Hf3Pt12Cu in P4/mmm by DFT-r2SCAN → states at Fermi level with spin-orbit coupling 0.52 per eV per atom, cohesive energy with spin-orbit coupling 6.11 eV/atom